Simulation summary

CoIrCl₆ (C2, monoclinic)
functional: DFT-LDA
electron effective mass m*: 2.25 m_e

ZrSnGe₂O₈ (C222, orthorhombic)
functional: WC
electron effective mass m*: 0.38 m_e

ordered Ge₀.₇₅Si₀.₂₅O₂ (P2/m, monoclinic)
functional: optB88-vdW
electron effective mass m*: 0.26 m_e

Li₄Zn₄As₃P (P4̄3m, cubic)
functional: DFT-LDA
electron effective mass m*: 0.08 m_e

2H-tin(IV) sulfide (P3̄m1, trigonal), two-dimensional (2D) nanosheet, 2 monolayers
functional: r2SCAN+rVV10
electron effective mass m*: 0.39 m_e

2H-WS2 (P63/mmc), sheet, 2 layers
functional: vdW-DF2
electron effective mass m*: 0.35 m_e

InGaSeTe (R3m), sheet, 2 layers
functional: r2SCAN+D3(BJ)
remark: doubtful
electron effective mass m*: 0.15 m_e

GeSb2Se2Te2 (R3m), sheet, 1 layer
functional: r2SCAN+rVV10
electron effective mass m*: 0.12 m_e